| Compound | Method | Remark | Base-10 logarithm of the desorption rate constant in s⁻¹ at 200 °C | Base-10 logarithm of the desorption rate constant in s⁻¹ at 300 °C | Base-10 logarithm of the desorption rate constant in s⁻¹ at 400 °C |
|---|---|---|---|---|---|
| AlCl₃/Mo(321) | detailed balance with unit sticking on optB88-vdW//rev-vdW-DF2 | the same calculation in rev-vdW-DF2 missed its lab check on binding energies; some starts fell apart, so it may be short-lived | -19.1 | -12.9 | -8.6 |